{"compound": "Sr2Li2AlSn", "space_group": "P63mc", "method": "LAK", "remark": "doubtful: it includes the strain energy of another functional's geometry", "energy of mixing ΔE_mix (reference states: SrLiSn and SrLiAl, both in space group P63/mmc) [meV atom⁻¹]": -7.631}